Simulation summary

compound	symmetry	system	method	remark	relative energy vs. the P3m1 ordering with 0% heteroatomic pairs [meV/atom]
Mo2WS2Se2Te2	P3m1, trigonal	P3m1 ordered phase, 8% dissimilar pairs	sX-LDA	doubtful: it includes the strain energy of another functional's geometry	-1.493
W2NbTa3C3	P3m1, trigonal	P3m1 ordered phase, 12% dissimilar pairs	LDA	doubtful: it includes the strain energy of another functional's geometry	-8.565
TaW3S2Se4Te2	P3m1, trigonal	P3m1 ordered phase, 4% dissimilar pairs	mBEEF	doubtful: it includes the strain energy of another functional's geometry	-2.282
Rb2SnPbAsBi	P3m1, trigonal	P3m1 ordered phase, 50% dissimilar pairs	PET-OMat-S (machine-learned potential)	-	3.594